DFT results

Si(100)-(2×1), with one Cl on each dimer atom, etch step (*Si)2(*SiCl)SiCl → the surface without it + SiCl2(g) (SiCl2 leaving, with its neighbour's Cl), 1.18 nm² cell / transition-state theory on RPBE//r2SCAN+rVV10 (remark: r2SCAN+rVV10 missed its lab check on barriers; for the first to leave a perfect terrace; the products lie above the transition state) / log10 of the rate constant of crossing the barrier in s⁻¹ (25 °C): -58.9 / log10 of the rate constant of crossing the barrier in s⁻¹ (250 °C): -27.3 / log10 of the rate constant of crossing the barrier in s⁻¹ (600 °C): -10.4